Simulation summary

HSE06 hybrid DFT run on +2 charged peroxide defect (self-trapped holes) in amorphous InGaZnO₄ with a low density of 5.24 g cm⁻³, on atoms within a few angstroms of one oxygen site at the valence band top, originally bonded to gallium at 1.88 Å, zinc at 1.90 Å and indium at 2.06 Å (remark: a learned potential made the glass; not checked against measurements, and a related check on crystals missed; a single hole may be bound too weakly; one site in one model) finished: effective correlation energy U_eff = -0.40 eV
TASK run on O vacancy close to the interface between SiO₂ and 4H-SiC(11̄00), 3.2 Å deep in the a-SiO₂ layer measured from interface 2, bonded to 2 Si (remark: one site in one model; not converged with the cell's size; the same calculation in HSE06 missed its lab check) finished: effective correlation energy U_eff at charge state +1 = -1.17 eV